First-principles data

crystal & space group & functional & abs. cross section per particle volume (small sphere in water, 400–700 nm) [μm²/μm³] & abs. cross section per particle volume (small sphere in water, 700–1350 nm) [μm²/μm³] \\
\hline
HfTaMn & I4mm & DFT (r2SCAN) & 8.4 & 4.9 \\